TiMo6 (space group #69)
functional: r2SCAN+SOC
mean density of states in a window of roughly ±0.2 eV centred on EF: 0.669 states/eV per atom

ScZrPtPd, (110) film, about 9 Å thick
functional: r²SCAN
mean density of states in a window of roughly ±0.2 eV centred on EF: 0.857 states/eV per atom